First-principles data

ferroelectric LiTaO3, Sr(Li) | r2SCAN with HSE06 band edges (remark: a further charge may be stable; this method missed its lab check) | highest stable charge 1 e | lowest stable charge 0.00 e
tetragonal P4mm KNbO3(001) ferroelectric capacitor with V(001) electrodes under short-circuit boundary conditions, 16 cation planes thick, ending in NbO2 below and KO above, bcc V strained to fit the film, abrupt single-domain model, polarized away from the top interface, reached by spontaneous reversal from the opposite polarity | PBEsol on r2SCAN+rVV10 geometries (remark: the same calculation in HSE06 missed its lab check; the electrode is strained by up to 5.8%; sensitive to the k-mesh; carriers spilled into the film in r2SCAN+rVV10, so barriers and fields reflect a pinned band edge, not the interface) | electron barrier (interface that the polarization points away from) -0.41 eV | electron barrier (interface that the polarization points toward) -0.26 eV | hole barrier (interface that the polarization points away from) 1.96 eV | hole barrier (interface that the polarization points toward) 1.81 eV